DFT results

| Compound | Space group | System | Functional | Remark | Result |
|---|---|---|---|---|---|
| AuLuSi | P6̄m2 | In on the Si site, substitution level 1/8 | HSE06 hybrid DFT | - | substitution energy 0.5 eV |
| BaTeO4 | P21/c | P substituting for O (site 2 of 4), 1 in 32 | MS1 | - | theoretical maximum gap around the Fermi energy 1.726 eV; theoretical E_gap (HOMO-LUMO) 1.726 eV |
| Sn₂Se₃(001) surface | Pnma | 21.4 Å thick layer | optB86b-vdW | doubtful: it includes the strain energy of another functional's geometry | surface energy 0.2 J/m² |
| La2PAs | P4/mmm | (110) surface, 12.1 Å film | r2SCAN meta-GGA | - | surface energy 0.6 J/m² |
| MgCaP₂Se₆ | R3 | - | r2SCAN+D3(BJ) | - | heat of formation -0.9 eV/atom |
| CrNbTe₅ | P2₁/m | - | DFT (PBEsol) | - | DOS within ~0.4 eV of E_F 0.348 states/eV per atom; spin polarization P close to the Fermi level 28.28 %; Hill-averaged shear modulus G_H 19.43 GPa; E_VRH 49.49 GPa; maximum spin magnetic moment on a single atom 2.907 μ_B; ν (Hill average) 0.273 |
| GaCdAsS(112̄0) surface | R3m | 8.1 Å thick layer | HSE06 hybrid DFT | - | theoretical minimum vertical band gap 2.339 eV |
| Sn₂Mg₂Sr | P4/nmm | neutral interstitial Sr, supercell size: 30 atoms, reference: pure elements | HSE06 hybrid DFT | doubtful: it includes the strain energy of another functional's geometry | defect formation enthalpy ΔH_f 1.9 eV |